DFT results

polar Pca2₁ phase of ZrO₂ with 12.5 cat.% Eu and compensating vacancies on 3.12% of O sites, zero pressure, one Zr₂₈Eu₄O₆₂ SQS / r²SCAN+rVV10 (remark: a more distorted form of the stress-free polar phase is lower) / average effective coordination number of Eu 6.9 / average bond length of Eu 2.343 angstrom / average effective coordination number of Zr 6.5 / average bond length of Zr 2.137 angstrom / average effective coordination number of O 3.3 / average bond length of O 2.151 angstrom